* Ta2CrS6 in C2/m, sheet, 2 layers: DFT-r2SCAN net magnetization 0.3 μB/atom
* trigonal AsI6MnTl in P312, (11-20) face, thickness t = 7.3 Å: PBEsol+SOC net magnetization 0.6 μB/atom
* Cs2NiBr5 in I4mm, (100) surface, 7.5 Å film: DFT-r2SCAN net magnetization 0.1 μB/atom
* Fe2NiSn3 in Cmmm: DFT-PBEsol net magnetization 0.5 μB/atom
* tetragonal CoHfInTi in P4mm: DFT-PBEsol (remark: doubtful) net magnetization 0.2 μB/atom
* orthorhombic Co2GeNi2Si3 in Fmm2, (110) face, thickness t = 6.6 Å: DFT-PBEsol net magnetization 0.0 μB/atom
* D019 Co3Ti, (10-10) face, thickness t = 8.7 Å: DFT-PBEsol net magnetization 0.7 μB/atom
* cubic Al2FeMn in Fm-3m, (110) face, thickness t = 8.2 Å: DFT-PBEsol net magnetization 0.9 μB/atom
* HfZrIrCo in F-43m: DFT-r2SCAN (remark: not the ground state) net magnetization 0.4 μB/atom
* perovskite GdO3Ti: DFT-PBEsol (remark: doubtful) net magnetization 1.2 μB/atom [experiment: saturation moment per atom = 1.16 μB (at high field, magnetization)]
* orthorhombic CuMn2Pt in F222: vdW-DF (remark: not the ground state) net magnetization 2.0 μB/atom
* orthorhombic CuNi4Rh3 in Cmmm: DFT-PBEsol (remark: doubtful) net magnetization 0.2 μB/atom
* monoclinic AuMnO3 in P2_1/m: LDA+U (remark: not the ground state) net magnetization 0.8 μB/atom
* cubic GeMnRhTi in F-43m, (110) face, thickness t = 12.6 Å: BLYP net magnetization 0.2 μB/atom
* RuCoNi in C2/m, (100) surface, 5.2 Å film: HISS net magnetization 1.6 μB/atom
* VInO3 in R3c: AM05 net magnetization 0.4 μB/atom